Computed values

r²SCAN+D3(BJ) run on tetragonal CO2 (P42/mnm), at 6 GPa finished: effective mass of electrons = 0.81 mₑ
MACE-MPA-0 (machine-learned potential) run on orthorhombic Ir3NiSi2 (Fmmm) finished: B_0 = 207 GPa
GW (G₀W₀@r²SCAN) run on orthorhombic Ga2Ru (Fddd), +0.5% biaxial strain in the (001) plane finished: calculated energy gap = 0.99 eV [expt.: unstrained Ga2Ru (Fddd): band gap = 0.42 eV]
DFT (r2SCAN) run on tetragonal Ru5Si4Ta (P4/mmm) finished: E_form = -0.62 eV/atom
PBEsol+SOC run on hexagonal As4MgNi6 (P-6m2) finished: D(E) averaged from about 0.4 eV below to about 0.4 eV above E_F = 0.564 states/eV per atom
rVV10 run on C10H14O4Pt (P-1), at 2 GPa finished: effective mass of electrons = 2.51 mₑ
HSE06+D3(BJ) run on monoclinic C6H3Cl2NO2 (P21/m) finished: calculated energy gap = 3.38 eV
DFT (r2SCAN) run on tetragonal FeS4Zn3 (I-42m) finished: net spin moment = 0.50 Bohr magnetons per atom
SevenNet-l3i5+D3(BJ) (machine-learned potential) run on monoclinic AuO6Sb3 (P2/m) (remark: without LO-TO splitting) finished: highest-frequency Γ mode without LO–TO splitting = 553 cm⁻¹
DFT (r2SCAN) run on tetragonal CdMnOS (P4/nmm), on the lattice of CdCoOS finished: net spin moment = 1.14 Bohr magnetons per atom
DFT (r2SCAN) run on orthorhombic LaRuSi2 (Cmcm) finished: mean atomic volume = 19.4 Å^3/atom
DFT-PBEsol run on tetragonal FePd2Pt5 (I4/mmm), at 1.5 GPa finished: 589 nm reflectivity = 74.25 %, refractive index at 589 nm = 2.414, k (589 nm) = 5.084, refractive index at 193 nm = 1.242, k (193 nm) = 1.486
DFT (LDA) run on tetragonal P2Zn3, at 20 GPa finished: calculated direct band gap = 0.177 eV [expt.: P2Zn3 (P42/nmc) at ambient pressure: band gap = 1.5 eV (300 K, direct)]
DFT-PBEsol run on tetragonal Co2CuIn2 (I4/mmm), +2.4% uniaxial strain along [100] finished: net spin moment = 0.60 Bohr magnetons per atom
DFT (LDA) run on monoclinic Pt2Se6Sn (C2/m), +1% uniaxial strain along [010] finished: effective mass of electrons = 0.38 mₑ
hybrid DFT (HSE06) run on Pt2GeSn (Pmmn) finished: calculated energy gap = 0.00 eV